DFT results

Q: What does rev-vdW-DF2 give for WI₂ (tungsten(II) iodide) [Cmce, #64]?
A: The closest I-W contact is 2.814 Å and the nearest-neighbour W-W distance is 2.665 Å.